Al3AuNb3 (Cmcm), start: r²SCAN | G0W0 from r2SCAN | G0W0 electron lifetime at 2 eV 7.0 fs | electron IMFP at 2 eV (G0W0) 1.6 nm | τh at 2 eV (G₀W₀) 5.4 fs | hot-hole inelastic mean free path λh at 2 eV from one-shot GW 1.2 nm | electron IMFP at 5 eV (G0W0) 0.6 nm
Y3NbO7 (C2221) | DD-r2SCANH with spin-orbit coupling | computed energy gap 5.30 eV
In2O49P12Si2Ti6 (R-3) | r2SCAN meta-GGA | magnetic moment 0.00 μB per atom
ErN2Nb (P63/mmc) | r2SCAN+rVV10 | density 10.12 g/cc | E_hull (compound itself excluded from the hull) -46 meV/atom
Sr2Ag2NiO2Se2 (I4/mmm) | r2SCAN meta-GGA | largest local moment 1.52 μB | spontaneous magnetization 0.00 T | energy change from FM to the most stable non-FM ordering -101 meV per magnetic atom
Bi12TiO20 (I23) | r2SCAN, averaged at 300 K, over all directions | average hole effective mass 1.37 m_e
AgAl3Y3 (C2/m) | r2SCAN, from the Fermi surface | mean free-carrier plasma frequency ωpl 2.47 eV
C4Nb2Ti3 (C2/m) | Meep, on r2SCAN | ER of the wire-grid polarizer (WGP) at 365 nm 32.3 dB | TM transmittance of the wire-grid polarizer at 365 nm 65 %
Hg4S3Se(2 3 0) surface (Pmn21) | r2SCAN+rVV10 (remark: perhaps lowered by a distortion) | surface energy γ 0.27 J/m2
K2TiO3 (Cmcm) | r2SCAN meta-GGA | shear modulus of elasticity 28 GPa | E-modulus 73 GPa
S3SbSc (Pnma), temperature: 900, bands: hse06, carriers: holes, doping: 19 | phonons at Γ and the response to a field (r2SCAN+rVV10) | static dielectric constant used in AMSET 25.2 | effective polar-mode energy Epo 29 meV
SnSr2 (Pnma) | r2SCAN meta-GGA | high-frequency dielectric constant ε∞ (r2SCAN) 13.38